Calculated properties

hybrid DFT (HSE06) predicts that Ge2Re4Si5 in P-4c2 has a theoretical E_g of 1.22 eV.

DFT (r2SCAN) gives ClHP2Pt2S2 in Pc a theoretical E_g of 2.07 eV.

hybrid DFT (HSE06) predicts that Na3Mg6Al(PO4)6 in R-3c has a theoretical E_g of 6.93 eV.

hybrid DFT (HSE06) predicts that AgCu2TaTe4 in P-42m has a theoretical E_g of 1.74 eV.

DFT (r2SCAN) predicts that B6Co20Ga3 in Fm-3m has a theoretical E_g of 0.00 eV.

hybrid DFT (HSE06) predicts that SbScTe3 in Pnma has a theoretical E_g of 1.15 eV.

hybrid DFT (HSE06) gives GeK7O8P in P21 a theoretical E_g of 4.65 eV.

DFT (PBEsol) gives AsLi2Pt2 in Immm a theoretical E_g of 0.00 eV.

hybrid DFT (HSE06) predicts that CsSiBS4 in I-4 has a theoretical E_g of 4.18 eV.

HSE06+D3 predicts that AsInSeSn in R3m has a theoretical E_g of 0.55 eV.

DFT (r2SCAN) predicts that B2O7Si2 in C2 has a theoretical E_g of 6.54 eV.

hybrid DFT (HSE06) gives BaF3LaO in P4/nmm a theoretical E_g of 5.94 eV.

HSE06+D3 predicts that Cu2BeGeTe4 in I-4 has a theoretical E_g of 0.86 eV.

DFT (r2SCAN) predicts that Bi2GeS4 in Pnma has a theoretical E_g of 1.17 eV.

hybrid DFT (HSE06) predicts that As2GaGe2LiSi5 in P31m has a theoretical E_g of 1.15 eV.

hybrid DFT (HSE06) gives KNa2P9 in P1 a theoretical E_g of 2.28 eV.